Simulation summary

AgCu8 (R-3) by MACE-MPA-0 (machine-learned potential) -> energy relative to the P-31m structure -0.15 meV/atom